Simulation summary

Calculations on CdI2-type ZrSe₂ with r²SCAN+D4 yield a volume of 26 Å³ per atom.